First-principles data

NiTiMoO6 [P4_2nm] by r2SCAN+U and HSE06 (remark: has imaginary modes) => high-frequency dielectric constant ε_∞ 6.64, index of refraction 2.58, n_max − n_min 0.080, below-bandgap Fresnel reflectance 0.194, electronic polarisability 14.9 Å³ per formula unit, highest polar LO phonon frequency 847 1/cm
InGa3O6 [P-1] by DFT (r2SCAN) => high-frequency dielectric constant ε_∞ 3.85, ionic dielectric constant 6.86, index of refraction 1.96, n_max − n_min 0.051, below-bandgap Fresnel reflectance 0.105, electronic polarisability 13.2 Å³ per formula unit